the P63mc phase of ZnO incorporating 1.2×10²¹ Ce atoms per cm³ in place of 2.78% of its Zn atoms (periodic array of neutral dopants, undoped r2SCAN lattice, site symmetry m, no SOC) was studied in HSE06 on r2SCAN geometries (remark: not checked against measurements; another form is close in energy, and other methods may prefer it), where its penetration of the Fermi level into the conduction band equals 1.148 eV.

Within TASK on r2SCAN geometries, Si-doped GaP (F-43m, 7.7×10²⁰ cm⁻³, 3.12% of Ga sites substituted) (neutral dopants arranged periodically, fixed undoped r2SCAN cell, without spin-orbit interaction) (remark: not checked against measurements) is found to have a rigid-band Fermi level above the CBM of the pristine host at the same electron density of 0.220 eV and a N(EF) of the undoped host with rigid bands filled to the same electron concentration of 6.2e+21 per eV per cm³.

ZnO (P63mc) with V on 2.78% of the Zn sites (1.2×10²¹ cm⁻³) (periodic array of neutral dopants, at the undoped r2SCAN lattice, no spin-orbit coupling) was studied in LAK on r2SCAN geometries (remark: not checked against measurements), where its electron Fermi energy (EF − Ec) with the donors replaced by host atoms and their electrons compensated by jellium equals 1.185 eV.

Within TASK on r2SCAN geometries, Al-doped CdTe (F-43m, 9.0×10²⁰ cm⁻³, 6.25% of Cd sites substituted) (regular array of uncharged dopant atoms, r2SCAN+rVV10-optimized cell of the undoped host, spin-orbit effects omitted) (remark: not checked against measurements; the sampled k-points may miss some valleys) is found to have an electron Fermi energy (EF − Ec) with the donors replaced by host atoms and their electrons compensated by jellium of 1.040 eV.

wurtzite CdS (P6₃mc) containing 1.2×10²¹ cm⁻³ of Br on the S site (6.25% substitution) (regular array of uncharged dopant atoms, r2SCAN+rVV10-optimized cell of the undoped host, spin-orbit effects omitted) was studied in DFT-r2SCAN (remark: not checked against measurements), where its penetration of the Fermi level into the conduction band equals 1.327 eV.

MgZnO2 in space group Pmc2₁ doped to 1.3×10²¹ cm⁻³ with In on the Mg sublattice (6.25% of sites) (ordered-alloy model without spin-orbit coupling, periodic arrangement of neutral dopant atoms, undoped bulk r2SCAN cell dimensions) was studied in DFT-r2SCAN (remark: not checked against measurements), where its rigid-band Fermi level above the CBM of the pristine host at the same electron density equals 1.096 eV and its N(EF) of the undoped host with rigid bands filled to the same electron concentration equals 2.3e+21 per eV per cm³.

Within LAK on r2SCAN geometries, InGaZnO4:Hf (R3m) at a doping concentration of 4.9×10²⁰ cm⁻³ (4% of Zn replaced) (crystalline, separate Ga and Zn layers, periodic dopants (q = 0), undoped r2SCAN cell, w/o SOC) (remark: not checked against measurements) is found to have a rigid-band Fermi level above the CBM of the pristine host at the same electron density of 1.107 eV and a N(EF) of the undoped host with rigid bands filled to the same electron concentration of 1.7e+21 per eV per cm³.

ZnO (P63mc) with Sc on 1.39% of the Zn sites (5.9×10²⁰ cm⁻³) (periodic array of neutral dopants, at the undoped r2SCAN lattice, no spin-orbit coupling) was studied in LAK on r2SCAN geometries (remark: not checked against measurements), where its electron Fermi energy (EF − Ec) with the donors replaced by host atoms and their electrons compensated by jellium equals 0.836 eV.

Within HSE06 on r2SCAN geometries, crystalline InGaZnO4 (R3m) at a substitutional La doping level of 1.4×10²¹/cm³ (Zn-site fraction 11.1%) (crystalline, separate Ga and Zn layers, periodic dopants (q = 0), undoped r2SCAN cell, w/o SOC) (remark: not checked against measurements) is found to have a rigid-band Fermi level above the CBM of the pristine host at the same electron density of 1.329 eV and a N(EF) of the undoped host with rigid bands filled to the same electron concentration of 2e+21 per eV per cm³.

anatase TiO2 (I41/amd) with Ta at 1.56% of the Ti positions and a dopant density of 4.6 × 10²⁰ /cm³ (neutral dopants arranged periodically, fixed undoped r2SCAN cell, without spin-orbit interaction) was studied in LAK on r2SCAN geometries (remark: not checked against measurements), where its penetration of the Fermi level into the conduction band equals 0.205 eV.

Si3Ge:Bi (P-4m2, [Bi] = 3.8×10²⁰ cm⁻³, 3.12% of Ge sites) (ordered-alloy model without spin-orbit coupling, periodic arrangement of neutral dopant atoms, undoped bulk r2SCAN cell dimensions) was studied in LAK on r2SCAN geometries (remark: not checked against measurements; the sampled k-points may miss some valleys), where its electron Fermi energy (EF − Ec) with the donors replaced by host atoms and their electrons compensated by jellium equals 0.266 eV.

Within TASK on r2SCAN geometries, Si-substituted cubic BN (F-43m) ([Si] = 1.3×10²¹ cm⁻³, 1.56% of B sites) (neutral dopants arranged periodically, fixed undoped r2SCAN cell, without spin-orbit interaction) (remark: not checked against measurements) is found to have an electron Fermi energy (EF − Ec) with the donors replaced by host atoms and their electrons compensated by jellium of 0.510 eV.